Calculated properties

| formula | symmetry | experiment | theory | bulk modulus K [GPa] |
|---|---|---|---|---|
| HfNbC | Pmn21 | - | r²SCAN | 208 |
| cubic Mg3SbN | Pm-3m | - | r2SCAN+rVV10 | 88 |
| triclinic Li2Fe3N3 | P1 | - | r²SCAN | 116 |
| rhombohedral NaCuNi3O8 | R-3m | - | r2SCAN+U | 66 |
| tetragonal LaCrCoSi2 | P4/nmm | - | r²SCAN | 104 |
| monoclinic Ga2V4S7 | C2/m | - | r²SCAN | 37 |
| BaMoO3 | P63/mmc | - | r²SCAN | 137 |
| rhombohedral SnTe | R-3m | SnTe (cubic, Fm-3m): bulk modulus 44.7 GPa (single crystal, 150 K, from single-crystal elastic constants) | r2SCAN+rVV10 | 25 |
| triclinic Cs4Na2Cu4CoAlF24 | P1 | - | r2SCAN+U | 44 |
| rhombohedral AgInF4 | R-3m | - | r²SCAN | 85 |
| RbAlSiTe4 | I222 | - | r²SCAN | 12 |
| rhombohedral YFeO3 | R3c | - | r²SCAN | 147 |
| trigonal Ti5MoC2N4 | P-3m1 | - | r²SCAN | 299 |
| orthorhombic LaAsTe | Pnma | - | r2SCAN+rVV10 | 64 |
| tetragonal YFe2Ge2 | I4/mmm | - | r²SCAN | 113 |
| NiMnSc2O6 | P21/c | - | r2SCAN+U | 201 |
| Cu3Os4O12 | C2/m | - | r2SCAN+U | 101 |
| Cs2Cu2Te7Se | P21 | - | r2SCAN+rVV10 | 18 |
| CaRu2O6 | Pnma | - | r²SCAN | 151 |
| cubic CoRhIn2 | Fm-3m | - | r²SCAN | 141 |
| tetragonal SrHoCuFeO5 | P4mm | - | r2SCAN+U | 132 |
| Pr3Lu3CrSbTe | P-6 | - | r²SCAN | 55 |
| triclinic Co4Mn4Si7PN16 | P1 | - | r²SCAN | 200 |
| tetragonal Pa2AlC2 | P4/nmm | - | r²SCAN | 161 |
| tetragonal FeTiO3F | P41 | - | r2SCAN+U | 173 |
| monoclinic MgNi2Pd9Te2 | Pm | - | r²SCAN | 135 |
| Rh3B7O13Br | F-43c | - | r²SCAN | 188 |
| monoclinic YPt4In | C2/m | - | r²SCAN | 164 |
| tetragonal ZnGaAlSe4 | I-4 | - | r2SCAN+rVV10 | 48 |
| ScRuIr5SnB | Imm2 | - | r²SCAN | 268 |
| tetragonal K2Cu4NiCoS5 | I-4m2 | - | r²SCAN | 51 |
| cubic Ru2MnAl | Fm-3m | - | r²SCAN | 221 |